Computed values

β-ZrF₄(100) plus one ZrF₄ formula unit, ligand transfer F* + Zn(C2H5)2 → C2H5* + ZnF(C2H5), which hands C2H5 to the added Zr atom (originally bonded to 6 F), 1.54 nm^2 surface supercell; RPBE//r2SCAN+rVV10 (remark: r2SCAN+rVV10 missed its lab check on barriers; a lower path may exist; the product has a lower form); overall activation barrier including product desorption (maximum energy increase from any state to a subsequent one): 1.48 eV
near-surface O out-diffusion in Ir(100), from the preferred subsurface site in the top 2.15 Å to the preferred adsorption site, at 1.7 O atoms per nm²; BEEF-vdW on rescaled rev-vdW-DF2 geometries (remark: the same calculation in rev-vdW-DF2 missed its lab check; the real surface reconstructs, unlike this one); overall barrier height excluding zero-point energy: 0.07 eV
silanol-terminated SiO₂(101) in the α-cristobalite structure, α_OH = 4.9 OH/nm² (single silanols only), reaction O-SiH2(NHtBu)* + OH → O-SiH2(OH)* + NHtBu (ligand's substitution by a radical; following O-H* + SiH2(NHtBu)2 → O-SiH2(NHtBu)* + tBuNH2; the grafted Si is bonded to one O of the surface), periodic surface cell, 1.63 nm²; ωB97M-V//r2SCAN+rVV10 with a CCSD(T) cluster correction (remark: not checked against measurements; no saddle was found); effective energy barrier including the desorption step (largest climb from any state to any later state): 0.85 eV
F in-diffusion at Al-terminated NiAl(100), weakest-bound atom of a 10.6 atoms/nm² F adlayer (7 per supercell), from its preferred adsorption site to its preferred subsurface site in the top 2.15 Å, others still adsorbed; rev-vdW-DF2 (remark: not checked against measurements; metastable, as a structure with a displaced host atom lies lower; a lower minimum on the outer side makes the barrier from there higher; the saddle leads to a state with a displaced host atom); overall barrier height excluding zero-point energy: 1.90 eV
near-surface H out-diffusion in Ru(101̄0), H_sub → H_ads between lowest-energy sites, starting depth ≤ 2.15 Å, weakest-bound of 10 adatoms per cell (14.4 nm⁻²), the rest coadsorbed; rev-vdW-DF2 (remark: not checked against measurements; the saddle leads to a state with another adatom moved); overall barrier height excluding zero-point energy: 0.37 eV; shift in activation energy due to zero-point vibrations: 0.05 eV; attempt frequency at 300 °C: 8.8e+12 s⁻¹
MgCl₂(101̄4) facet, ligand transfer Cl* + SiI(CH3)3 → I* + SiCl(CH3)3, which hands I to a top Mg atom (originally bonded to 5 Cl), 1.56 nm^2 surface supercell; HSE06-D3(BJ)//r2SCAN+rVV10 (remark: r2SCAN+rVV10 missed its lab check on barriers; includes a rearrangement after desorption); overall activation barrier including product desorption (maximum energy increase from any state to a subsequent one): 1.19 eV
near-surface H out-diffusion in Mo(100), H_sub → H_ads between lowest-energy sites, starting depth ≤ 2.15 Å, weakest-bound of 12 adatoms per cell (15.1 nm⁻²), the rest coadsorbed; RPBE on rescaled rev-vdW-DF2 geometries (remark: not checked against measurements); overall barrier height excluding zero-point energy: 0.16 eV
inward H diffusion step at the RuAl(110) surface terminated by Al and Ru, weakest-bound atom of a 10.5 atoms/nm² H adlayer (8 per supercell), from its preferred adsorption site to its preferred subsurface site in the top 2.15 Å, others still adsorbed; r2SCAN+rVV10 on rescaled rev-vdW-DF2 geometries (remark: not checked against measurements; the slab may have a lower magnetic state); overall barrier height excluding zero-point energy: 1.10 eV
H diffusing outward at the Co(0001) surface in the ferromagnetic state, H_sub → H_ads between lowest-energy sites, starting depth ≤ 2.15 Å, weakest-bound of 7 adatoms per cell (14.7 nm⁻²), the rest coadsorbed; rev-vdW-DF2 (remark: not checked against measurements; the saddle leads to a state with another adatom moved); overall barrier height excluding zero-point energy: 0.21 eV; shift in activation energy due to zero-point vibrations: 0.03 eV; attempt frequency at 300 °C: 9.2e+12 s⁻¹
O out-diffusion at the Al-terminated (110) face of γ-TiAl, indices of the four-atom cell, the most weakly bound atom of an adsorbed layer of 10.2 O atoms/nm² (7 per cell), with the others left on the surface, from its most stable site up to 2.15 Å deep to that on the surface; RPBE on rescaled rev-vdW-DF2 geometries (remark: not checked against measurements; metastable, as a structure with another adatom moved lies lower; a lower minimum on the inner side makes the barrier from there higher; the saddle leads to a state with another adatom moved); overall barrier height excluding zero-point energy: 0.58 eV
Si(100)-(2×1), with one H on each dimer atom, reaction Si-H* + Ta(OEt)5 → Si-Ta(OEt)4* + EtOH (ligand exchange on a hydrogen-ended surface), 1.18 nm² cell; HSE06-D3(BJ)//r2SCAN+rVV10 (remark: not checked against measurements); overall E_a (max. rise from any state to a later state, incl. desorption): 1.02 eV
amorphous HfO₂ surface with an F coverage of 6.7 nm⁻², ligand transfer F* + AlCl(CH3)2 → CH3* + AlFCl(CH3), which hands CH3 to a top Hf atom (originally bonded to 5 F and 1 O), 1.19 nm^2 surface supercell; rev-vdW-DF2//r2SCAN+rVV10 (remark: r2SCAN+rVV10 missed its lab check on barriers; a more strongly bound state lies off this path; one patch of a glass that a learned potential made; the barrier may be largely the molecule's release from another site; the surface is metastable, as it has a lower form); overall activation barrier including product desorption (maximum energy increase from any state to a subsequent one): 1.97 eV
fluorinated (0001)-oriented alpha-phase Al₂O₃, fluorine areal density 15.3×10¹⁴ cm⁻², ligand transfer F* + CH3COCl → Cl* + CH3COF, which hands Cl to a top Al atom (originally bonded to 3 O and 3 F), 1.37 nm^2 surface supercell; HSE06-D3(BJ)//r2SCAN+rVV10 (remark: r2SCAN+rVV10 missed its lab check on barriers; a higher saddle may lie on the way; a surface atom is also pulled from its site; the product has a lower form; the products lie above the transition state; the saddle covers only part of the step); overall activation barrier including product desorption (maximum energy increase from any state to a subsequent one): 2.87 eV
F in-diffusion at θ-CuAl₂(001) (Al termination), initial state: most stable subsurface site down to 2.15 Å, final state: most stable site 2.15–5 Å deep, moving atom: the most weakly adsorbed of 7 F per cell (9.6 nm⁻²), others remain adsorbed; rev-vdW-DF2 (remark: not checked against measurements; the layer reconstructs the surface, and other reconstructions may be lower; a whole plane shifted sideways, so it may depend on the slab's size; metastable, as a structure with a displaced host atom lies lower; a lower minimum on the outer side makes the barrier from there higher; the saddle leads to a state with a displaced host atom); overall barrier height excluding zero-point energy: 0.57 eV; shift in activation energy due to zero-point vibrations: -0.02 eV
amorphous form of AlF₃, ligand transfer F* + AlH(CH3)2 → H* + AlF(CH3)2, which hands H to a top Al atom (originally bonded to 5 F), 1.39 nm^2 surface supercell; r2SCAN+rVV10 (remark: this method missed its lab check on barriers; a higher saddle may lie on the way; a more strongly bound state lies off this path; one site of one small amorphous model; the barrier may be largely the molecule's release from another site); overall activation barrier including product desorption (maximum energy increase from any state to a subsequent one): 1.86 eV
GaN(0001), with OH on three in four of the top Ga atoms and H₂O on the rest, reaction O-H* + Ti(NMe2)4 → O-Ti(NMe2)3* + HNMe2 (first ligand exchange), periodic surface cell, 1.05 nm²; rev-vdW-DF2//r2SCAN+rVV10 (remark: r2SCAN+rVV10 missed its lab check on barriers; a higher saddle may lie on the way; includes a rearrangement after desorption; other bonds change too; the polar slab has an unscreened field; the saddle covers only a later part of the step; the saddle may be that of another motion); effective energy barrier including the desorption step (largest climb from any state to any later state): 0.06 eV
CdF₂(111) facet, ligand transfer F* + SiHCl(CH3)2 → Cl* + SiHF(CH3)2, which hands Cl to a top Cd atom (originally bonded to 7 F), 1.50 nm^2 surface supercell; r2SCAN+rVV10 (remark: this method missed its lab check on barriers; a more strongly bound state lies off this path); overall activation barrier including product desorption (maximum energy increase from any state to a subsequent one): 0.47 eV
outward diffusion of H at the Cu(100) surface, the most weakly bound atom of an adsorbed layer of 15.4 H atoms/nm² (9 per cell), with the others left on the surface, from its most stable site 2.15 to 4.3 Å deep to that up to 2.15 Å deep; rev-vdW-DF2 (remark: not checked against measurements; metastable, as a structure with another adatom moved lies lower; the saddle leads to a state with another adatom moved); overall barrier height excluding zero-point energy: 0.23 eV; shift in activation energy due to zero-point vibrations: 0.05 eV; attempt frequency at 300 °C: 7e+12 s⁻¹
inward diffusion of O at the Mo/Si-terminated tetragonal MoSi2(110) surface, 1.9 O atoms/nm², from its most stable site on the surface to that up to 2.15 Å deep; rev-vdW-DF2 (remark: not checked against measurements); overall barrier height excluding zero-point energy: 2.15 eV; shift in activation energy due to zero-point vibrations: -0.02 eV; attempt frequency at 300 °C: 6.5e+12 s⁻¹